Within r2SCAN, a near-interface V_C at the polar faces of 4H-SiC under nitrided SiO2 (3.8 Å into 4H-SiC from interface 1, Si face (0001) of 4H-SiC against nitrided SiO2) (remark: one site in one model; shallow levels aren't counted) is found to have a stable charge with the Fermi level at the VBM of 4H-SiC of 2 e and a stable charge with the Fermi level at the CBM of 4H-SiC of -2 e.